Task: estimate the r²SCAN result for VTiO4 in I-4m2, no. 119 (relaxed from the Pmn2_1 phase) (remark: doubtful: it includes the strain energy of another functional's geometry).
Answer: relative energy vs. the Pmc21 polymorph -9.22 meV atom⁻¹

Q: What does revPBE+D3(BJ)+U give for ZnMgO2 in R-3m, no. 166?
A: The relative energy vs. the Pmc21 polymorph is -56.06 meV atom⁻¹.